DFT results

Calculations on a TiScN(100) slab (space group No. 62) (10.6 Å film) with LDA (remark: doubtful: the cells may differ in a second way, such as a distortion that only some of them made, so their differences needn't come from the stated change) yield a density of states within about 0.2 eV of the Fermi energy of 0.884 states/eV per atom.
Calculations on Pd2Pt3Fe4 (space group No. 12) with r2SCAN+SOC yield a density of states within about 0.2 eV of the Fermi energy of 0.648 states/eV per atom, a maximum local spin moment of 3.280 Bohr magnetons and a maximum absolute local orbital moment of 0.098 Bohr magnetons.
With r²SCAN, we obtain for a VZrHfN3(010) slab (space group No. 44) (4.4 Å film) a density of states within about 0.2 eV of the Fermi energy of 0.394 states/eV per atom, a spin polarization ratio near the Fermi energy of 12.99 % and a maximum local spin moment of 1.954 Bohr magnetons.
With SG4, we obtain for a dizirconium silicide(100) slab (space group No. 139) (3.9 Å film) a density of states within about 0.2 eV of the Fermi energy of 1.391 states/eV per atom.
With r²SCAN, we obtain for the (001) surface of Ir3Co4 (space group I4/mmm) (12.2 Å film) a density of states within about 0.2 eV of the Fermi energy of 1.063 states/eV per atom, a spin polarization ratio near the Fermi energy of -60.81 % and a maximum local spin moment of 2.134 Bohr magnetons.
With rVV10, we obtain for a two-dimensional (2D) nanosheet of Co2NbTe3 (space group No. 11) (2 layers) a density of states within about 0.2 eV of the Fermi energy of 0.633 states/eV per atom and a maximum local spin moment of 1.292 Bohr magnetons.
With r²SCAN, we obtain for a NiFe2Mn(11-20) slab (space group No. 166) (6.1 Å film) a density of states within about 0.2 eV of the Fermi energy of 0.728 states/eV per atom, a spin polarization ratio near the Fermi energy of -64.93 % and a maximum local spin moment of 4.130 Bohr magnetons.
With r²SCAN, we obtain for the (110) surface of PdNiZnIn (space group F-43m) (10.9 Å film) a density of states within about 0.2 eV of the Fermi energy of 0.484 states/eV per atom.
With LDA, we obtain for an Ag2YLa(110) slab (space group No. 225) (10.4 Å film) a density of states within about 0.2 eV of the Fermi energy of 1.101 states/eV per atom.
Calculations on a (110) film of Ti4MnIr (about 8 Å thick, with Co for the outermost Ir) with PBEsol yield a density of states within about 0.2 eV of the Fermi energy of 0.980 states/eV per atom.
With r2SCAN+D3(BJ)-ATM, we obtain for the (10-10) surface of K2AlF6 (space group P-3m1) (9.7 Å film) (remark: doubtful: a missing or small moment may come from starting with too little spin, or none) a density of states within about 0.2 eV of the Fermi energy of 1.455 states/eV per atom.
Calculations on a Ti2NbHfO8(100) slab (space group No. 65) (9.9 Å film) with HISS yield a density of states within about 0.2 eV of the Fermi energy of 0.083 states/eV per atom, a spin polarization ratio near the Fermi energy of 100 % and a maximum local spin moment of 0.763 Bohr magnetons.
With r2SCAN+SOC, we obtain for a HfSc2B6(10-10) slab (space group No. 191) (4.7 Å film) a density of states within about 0.2 eV of the Fermi energy of 0.368 states/eV per atom.
With HSE06, we obtain for an Al3PtCo2(110) slab (space group No. 123) (7.9 Å film) a density of states within about 0.2 eV of the Fermi energy of 0.316 states/eV per atom, a spin polarization ratio near the Fermi energy of -0.91 % and a maximum local spin moment of 1.669 Bohr magnetons.
Calculations on IrZr2P (space group No. 11) with r2SCAN+SOC yield a density of states within about 0.2 eV of the Fermi energy of 0.618 states/eV per atom.
Calculations on Ga5HfMg2 (space group No. 139) with PBEsol yield a density of states within about 0.2 eV of the Fermi energy of 0.341 states/eV per atom, a modulus of rigidity (Hill average) of 33.63 GPa, a polycrystalline Young's modulus (Hill) of 88.22 GPa, a single-crystal elastic constant C11 of 131.4 GPa, a single-crystal elastic constant C12 of 47.07 GPa and a single-crystal elastic constant C13 of 53.81 GPa.